Simulation summary

Calculations on a surface Hf atom (bonded to 5 O and N, and to O of the adsorbate; 1.2 Å below the adsorbate-free surface's top heavy atom) beside intact adsorbed H2O on aminated monoclinic HfO2(001), with 3.8 bridging NH2 and 3.8 bridging OH per nm² (coverage 0.95 per nm²) with HSE06 ΔSCF on r2SCAN+rVV10 geometries (remark: its lab check passed, but had no case like this; the surface is metastable, as it has a lower form; at best metastable, as a reacted form is lower; less sure for a transition metal in a compound) yield a core-level Hf 4f7/2 binding-energy shift (relative to the substrate's own line) of -0.12 eV.